an O vacancy holding two H in amorphous InGaZnO4 of low density (5.24 g/cm³), Fermi level at the conduction band minimum, against ½O2 and ½H2 by HSE06 (relaxed in HSE06) (remark: a learned potential made the glass; not checked against measurements) => standard deviation over sites of the formation energy (charge +2) 0.24 eV, standard deviation over sites of the formation energy (charge 0) 0.30 eV